Computed values

We ran r2SCAN+D3(BJ)-ATM on NaLaSeS (C2/m) (remark: doubtful: it includes the strain energy of another functional's geometry) and found that its mixing energy relative to NaLaSe$_2$ and NaLaS$_2$ in the R$\bar{3}$m structure is 5.506 meV per atom.